First-principles data

the reaction MoOBr* → MoBr* + O* on Mo/Si-terminated tetragonal MoSi2(110) was studied in rev-vdW-DF2 (remark: the saddle has no imaginary mode on a rigid slab), where its r(Mo···O) of the scissile bond in the transition structure equals 2.68 angstrom, its net Bader charge of the adsorbate at the transition state equals -1.69 e and its zero-point energy correction to the forward activation energy equals -0.03 eV.